First-principles data

A surface Co atom (bonded to 9 Co, and to Cl of the adsorbate; 0.1 Å above the adsorbate-free surface's top heavy atom; one of 5 alike) beside reacted SiCl4 (split into Cl2Si (on Co) and 2 × Cl (on Co)) on bare Co(0001) (coverage 1.19 per nm²) was studied in RPBE ΔSCF on r2SCAN+rVV10 geometries (remark: its lab check passed, but had no case like this; other products may be lower; about the mean of a spin-split line), where its core-level Co 2p3/2 binding-energy shift (relative to the substrate's own line) equals -0.20 eV.